DFT results

A Zn atom (bonded to 5 O; to 4 O without the defect; 3.57 Å from the defect) at an O vacancy (charge 0; the missing O was bonded to 1 In and 2 Zn; nearest metals Zn at 1.6 Å, Zn at 1.6 Å, In at 1.9 Å, Zn at 3.3 Å and Zn at 3.4 Å) in amorphous oxide of In and Zn in the atomic ratio 1:2 was studied in r2SCAN (remark: such values missed their lab check; a learned potential made the glass), where its quadrupole coupling C_Q of ⁶⁷Zn equals -21.9 MHz and its field-gradient asymmetry η equals 0.71.

Within HSE06 on r2SCAN geometries, a Zn atom (bonded to 3 O and 1 H; to 4 O without the defect; 1.72 Å from the defect) at an O vacancy holding one H (charge -1; as H on metal; the missing O was bonded to 2 Ga and 1 Zn; nearest metals Ga at 1.4 Å, Ga at 1.6 Å, Zn at 1.7 Å, Zn at 3.2 Å and Zn at 3.3 Å) in amorphous oxide of Ga and Zn in the atomic ratio 1:5 (remark: such values missed their lab check; a learned potential made the glass; it may ionize in a larger cell; metals trap two of the electrons, and in HSE06 such forms are almost never as stable as charge +1) is found to have a quadrupole coupling C_Q of ⁶⁷Zn of 21.9 MHz.

A Zn atom (bonded to 4 O; 3.98 Å from the defect) at an O vacancy holding two H (charge 0; as two H on metals; the missing O was bonded to 2 Ga and 1 Zn; nearest metals Ga at 1.7 Å, Zn at 1.8 Å, Ga at 2.1 Å, Ga at 3.0 Å and Ga at 3.3 Å) in amorphous oxide of Ga and Zn in the atomic ratio 2:1 was studied in LAK on r2SCAN geometries (remark: such values missed their lab check; a learned potential made the glass), where its quadrupole coupling C_Q of ⁶⁷Zn equals 32.0 MHz.

Within HSE06 on r2SCAN geometries, a Zn atom (bonded to 5 O at 1.95 to 2.36 Å) in amorphous oxide of In and Zn in the atomic ratio 2:1 (defect-free, quenched sample 5) (remark: such values missed their lab check; a learned potential made the glass) is found to have a quadrupole coupling C_Q of ⁶⁷Zn of -16.6 MHz.

A Zn atom (bonded to 5 O at 2.01 to 2.11 Å) in amorphous In-Ga-Zn oxide (In:Ga:Zn = 3:2:1) (defect-free, quenched sample 7) was studied in HSE06 on r2SCAN geometries (remark: such values missed their lab check; a learned potential made the glass), where its quadrupole coupling C_Q of ⁶⁷Zn equals 18.6 MHz.

Within LAK on r2SCAN geometries, a Zn atom (bonded to 4 O; 3.71 Å from the defect) at an O vacancy holding one H (charge +1; as H on metal; the missing O was bonded to 3 In and 1 Zn; nearest metals In at 1.8 Å, Zn at 2.0 Å, In at 2.2 Å, Ga at 3.5 Å and Zn at 3.7 Å) in amorphous In-Ga-Zn oxide (In:Ga:Zn = 2:1:2) (remark: such values missed their lab check; a learned potential made the glass; includes a lasting rearrangement of the glass) is found to have a quadrupole coupling C_Q of ⁶⁷Zn of 25.3 MHz.

A Zn atom (bonded to 4 O; 3.58 Å from the defect) at an O vacancy holding one H (charge -1; as H on metal; the missing O was bonded to 2 Ga and 1 Zn; nearest metals Ga at 1.4 Å, Ga at 2.0 Å, Zn at 2.0 Å, Ga at 3.3 Å and Ga at 3.5 Å) in amorphous oxide of Ga and Zn in the atomic ratio 1:1 was studied in r2SCAN (remark: such values missed their lab check; a learned potential made the glass; metals trap two of the electrons; includes a lasting rearrangement of the glass), where its quadrupole coupling C_Q of ⁶⁷Zn equals 26.7 MHz and its field-gradient asymmetry η equals 0.42.

A Zn atom (bonded to 4 O at 1.90 to 2.05 Å) (the lower in coupling of 2 such) in amorphous oxide of In and Zn in the atomic ratio 1:3 (defect-free, quenched sample 6) was studied in HSE06 on r2SCAN geometries (remark: such values missed their lab check; a learned potential made the glass), where its quadrupole coupling C_Q of ⁶⁷Zn equals 17.6 MHz.

Within LAK on r2SCAN geometries, a Zn atom (bonded to 3 O and 1 H; to 4 O without the defect; 1.77 Å from the defect) at an O vacancy holding two H (charge +2; as one H on metal and a hydroxyl; the missing O was bonded to 1 In, 1 Ga and 1 Zn; nearest metals Zn at 1.9 Å, Ga at 2.1 Å, In at 2.9 Å, Ga at 3.3 Å and Ga at 3.3 Å) in amorphous InGaZnO_x (In/Ga/Zn molar ratio 1/2/1) (remark: such values missed their lab check; a learned potential made the glass) is found to have a quadrupole coupling C_Q of ⁶⁷Zn of 14.5 MHz.

A Zn atom (bonded to 4 O; 2.52 Å from the defect) at interstitial H (charge +1; as a hydroxyl; nearest metals Ga at 2.4 Å, Zn at 2.5 Å, Ga at 3.0 Å, Ga at 3.1 Å and Ga at 3.2 Å) in amorphous oxide of Ga and Zn in the atomic ratio 5:1 was studied in r2SCAN (remark: such values missed their lab check; a learned potential made the glass), where its quadrupole coupling C_Q of ⁶⁷Zn equals 22.2 MHz and its field-gradient asymmetry η equals 0.85.

Within HSE06 on r2SCAN geometries, a Zn atom (bonded to 4 O; 3.47 Å from the defect) at an O vacancy with one H 4.2 Å away (charge +1; as H on metal; the missing O was bonded to 3 In and 1 Zn; the metals nearest to the vacant site are In at 2.0 Å, In at 2.3 Å, In at 2.5 Å, Zn at 2.6 Å and Zn at 2.6 Å) in amorphous In-Zn oxide (In:Zn = 1:1) (remark: such values missed their lab check; a learned potential made the glass) is found to have a quadrupole coupling C_Q of ⁶⁷Zn of 22.3 MHz.

Within r2SCAN, a Zn atom (bonded to 4 O and 1 H; to 4 O without the defect; 1.78 Å from the defect) at interstitial H (charge -1; as H on metal; nearest metals Zn at 1.7 Å, Zn at 1.8 Å, Zn at 1.9 Å, Ga at 3.5 Å and In at 3.5 Å) in amorphous InGaZnO_x (In/Ga/Zn molar ratio 2/1/3) (remark: such values missed their lab check; a learned potential made the glass; usually not the lowest form at this charge; includes a lasting rearrangement of the glass) is found to have a quadrupole coupling C_Q of ⁶⁷Zn of -14.6 MHz and a field-gradient asymmetry η of 0.15.

Within LAK on r2SCAN geometries, a Zn atom (bonded to 4 O; to 5 O without the defect; 3.28 Å from the defect) at an O vacancy with one H 2.3 Å away (charge -1; as H on metal; the missing O was bonded to 1 Ga and 3 Zn; the metals nearest to the vacant site are Ga at 1.5 Å, Zn at 1.7 Å, Zn at 1.7 Å, Zn at 2.6 Å and In at 3.4 Å) in amorphous In-Ga-Zn oxide (In:Ga:Zn = 1:3:6) (remark: such values missed their lab check; a learned potential made the glass; metals trap two of the electrons, and in HSE06 such forms are almost never as stable as charge +1) is found to have a quadrupole coupling C_Q of ⁶⁷Zn of 47.2 MHz.

A Zn atom (bonded to 5 O at 2.00 to 2.16 Å) in amorphous oxide of In and Zn in the atomic ratio 1:5 (defect-free, quenched sample 3) was studied in r2SCAN (remark: such values missed their lab check; a learned potential made the glass), where its quadrupole coupling C_Q of ⁶⁷Zn equals 19.0 MHz and its field-gradient asymmetry η equals 0.62.

A Zn atom (bonded to 4 O at 1.96 to 2.08 Å) in amorphous InGaZnO_x (In/Ga/Zn molar ratio 2/3/1) (defect-free, quenched sample 6) was studied in r2SCAN (remark: such values missed their lab check; a learned potential made the glass), where its quadrupole coupling C_Q of ⁶⁷Zn equals -19.1 MHz and its field-gradient asymmetry η equals 0.33.

Within HSE06 on r2SCAN geometries, a Zn atom (neighbours O at 2.08, 2.09, 2.13, 2.27 and 2.33 Å; H at 1.73 Å; nearest metal In at 2.88 Å; 1.73 Å from the defect) at two interstitial H from a split H2 (charge 0; as one H on metal and a hydroxyl; the metals nearest to either H are Zn at 1.7 Å, Zn at 2.0 Å, In at 2.5 Å, In at 2.6 Å and In at 2.6 Å) in amorphous InGaZnO_x (In/Ga/Zn molar ratio 5/1/3) (remark: such values missed their lab check; a learned potential made the glass) is found to have a quadrupole coupling C_Q of ⁶⁷Zn of -13.0 MHz and a field-gradient asymmetry η of 0.29.

Within LAK on r2SCAN geometries, a Zn atom (bonded to 4 O; 3.51 Å from the defect) at an O vacancy (charge 0; the missing O was bonded to 1 In, 1 Ga and 2 Zn; nearest metals Ga at 1.6 Å, In at 1.6 Å, Zn at 2.7 Å, Zn at 2.9 Å and Ga at 3.1 Å) in amorphous In-Ga-Zn oxide (In:Ga:Zn = 1:1:2) (remark: such values missed their lab check; a learned potential made the glass; the sign means little, as η is near 1) is found to have a quadrupole coupling C_Q of ⁶⁷Zn of 19.1 MHz.

A Zn atom (bonded to 4 O; 2.39 Å from the defect) at interstitial H (charge -1; as a hydroxyl; nearest metals Zn at 2.3 Å, Zn at 2.4 Å, Zn at 2.4 Å, Zn at 2.7 Å and Ga at 2.9 Å) in amorphous Ga-Zn oxide (Ga:Zn = 1:2) was studied in r2SCAN (remark: such values missed their lab check; a learned potential made the glass; it may ionize in a larger cell; metals trap two of the electrons, and in HSE06 such forms are almost never as stable as charge +1; includes a lasting rearrangement of the glass), where its quadrupole coupling C_Q of ⁶⁷Zn equals -24.6 MHz and its field-gradient asymmetry η equals 0.22.

A Zn atom (bonded to 4 O; 2.58 Å from the defect) at interstitial H (charge +1; as a hydroxyl; nearest metals Zn at 2.6 Å, In at 2.6 Å, In at 2.7 Å, Zn at 2.9 Å and Ga at 3.2 Å) in a-InGaZnO4 (cooling rate 270 K/ps) was studied in HSE06 on r2SCAN geometries (remark: such values missed their lab check; a learned potential made the glass; includes a lasting rearrangement of the glass), where its quadrupole coupling C_Q of ⁶⁷Zn equals -14.1 MHz.

Within LAK on r2SCAN geometries, a Zn atom (bonded to 4 O; 3.85 Å from the defect) at an O vacancy (charge 0; the missing O was bonded to 1 In, 1 Ga and 1 Zn; nearest metals Ga at 1.7 Å, Zn at 1.9 Å, In at 2.4 Å, Zn at 3.0 Å and Zn at 3.5 Å) in amorphous InGaZnO_x (In/Ga/Zn molar ratio 4/2/3) (remark: such values missed their lab check; a learned potential made the glass) is found to have a quadrupole coupling C_Q of ⁶⁷Zn of 17.7 MHz.

A Zn atom (with a share of the trapped electrons; neighbours O at 2.02, 2.04 and 2.08 Å; nearest metal Ga at 2.56 Å; 1.73 Å from the defect) at an O vacancy (charge 0; the missing O was bonded to 1 Ga and 2 Zn; nearest metals Ga at 1.5 Å, Zn at 1.7 Å, Zn at 2.2 Å, Zn at 3.1 Å and Zn at 3.2 Å) in amorphous In-Ga-Zn oxide (In:Ga:Zn = 1:1:4) was studied in HSE06 on r2SCAN geometries (remark: such values missed their lab check; a learned potential made the glass), where its quadrupole coupling C_Q of ⁶⁷Zn equals 12.6 MHz and its field-gradient asymmetry η equals 0.60.